{"compound": "quartz (silicon dioxide)", "space_group": "P3₂21, No. 154", "system": "Cu–B defect pair (Cuᵢ–B_{Si}), charge +1, spin 1/2, about C1 symmetry", "method": "r²SCAN on HSE06 geometries", "net unpaired spin on all boron atoms combined [electrons]": 0.00, "net unpaired spin on all copper atoms combined [electrons]": 0.68, "net unpaired spin on all oxygen atoms combined [electrons]": 0.32, "net unpaired spin on all silicon atoms combined [electrons]": 0.01}
{"compound": "h-boron nitride", "system": "H–vacancy defect pair (Hᵢ–V_{B}), at the measured lattice, charge -1, spin 1/2, about C2v symmetry", "method": "DD-PBE0 on HSE06 geometries", "net unpaired spin on all boron atoms combined [electrons]": 0.02, "net unpaired spin on all hydrogen atoms combined [electrons]": 0.02, "net unpaired spin on all nitrogen atoms combined [electrons]": 0.96}
{"compound": "β-silicon nitride", "space_group": "P6₃/m, No. 176", "system": "C–B defect pair (C_{Si}–B_{Si}), charge 0, spin 1/2, about C1 symmetry", "method": "DD-PBE0 on HSE06 geometries", "net unpaired spin on all boron atoms combined [electrons]": 0.00, "net unpaired spin on all carbon atoms combined [electrons]": 0.00, "net unpaired spin on all nitrogen atoms combined [electrons]": 0.98, "net unpaired spin on all silicon atoms combined [electrons]": 0.02}
{"compound": "zinc blende SiGe", "space_group": "F4̄3m, No. 216", "system": "vacancy–B defect pair (V_{Si}–B_{Si}), an ordered alloy, charge 0, spin 1/2, about Cs symmetry", "method": "DD-PBE0 on HSE06 geometries", "net unpaired spin on all boron atoms combined [electrons]": 0.01, "net unpaired spin on all germanium atoms combined [electrons]": 0.67, "net unpaired spin on all silicon atoms combined [electrons]": 0.32}
{"compound": "silicon", "system": "S–B defect pair (S_{Si}–B_{Si}), charge 0, spin 1/2, about C3v symmetry", "method": "DD-PBE0 on HSE06 geometries", "remark": "probably depends on the cell's size", "net unpaired spin on all boron atoms combined [electrons]": 0.24, "net unpaired spin on all sulfur atoms combined [electrons]": 0.03, "net unpaired spin on all silicon atoms combined [electrons]": 0.73}
{"compound": "4H-SiC", "space_group": "P63mc", "system": "B on C's site next to interstitial O, 4H polytype, charge 0, spin 1/2, on the hexagonal site of C, about Cs symmetry", "method": "r²SCAN on HSE06 geometries", "remark": "this charge is never the stable one", "net unpaired spin on all boron atoms combined [electrons]": 0.43, "net unpaired spin on all carbon atoms combined [electrons]": 0.23, "net unpaired spin on all oxygen atoms combined [electrons]": 0.09, "net unpaired spin on all silicon atoms combined [electrons]": 0.24}